Q: What does HSE06 on r2SCAN geometries give for an O atom (neighbours Ga at 2.01 Å (which has 5 O), In at 2.06 Å (5 O), Zn at 2.10 Å (4 O), In at 2.19 Å (6 O); 3.85 Å from the defect) at interstitial H (charge -1; as H on metal; nearest metals In at 1.8 Å, Ga at 2.1 Å, Ga at 2.6 Å, Ga at 2.8 Å and Ga at 2.8 Å) in a-InGaZnO4 cooled at a rate of 3 × 10¹² K/s (remark: such values missed their lab check; a learned potential made the glass; usually not the lowest form at this charge; includes a lasting rearrangement of the glass)?
A: The quadrupole coupling C_Q of ¹⁷O is 3.23 MHz and the field-gradient asymmetry η is 0.49.